formula, system, method, remark, "log10(r_net / s⁻¹) per site at 250 °C, competing reactions neglected", "log10(r_net / s⁻¹) per site at 350 °C, competing reactions neglected"
a-HfO2 with a surface OH coverage of 6.7 per nm², "reaction O-[C4H12NSi]* + HfI4 → O-HfI3* + [C4H12NSi]I at a full inhibitor layer of bis(dimethylamino)dimethylsilane (bound by SiMe2(NMe2)2 + H* → SiC4H12N* + C2H7N; 1.7 per nm²), less one molecule per cell,, supercell area 1.19 nm², p_gas = 10 Pa", transition-state theory on optB88-vdW//r2SCAN+rVV10, not checked against measurements; one patch of a glass that a learned potential made; with estimated vibrations, -2.6, -2.5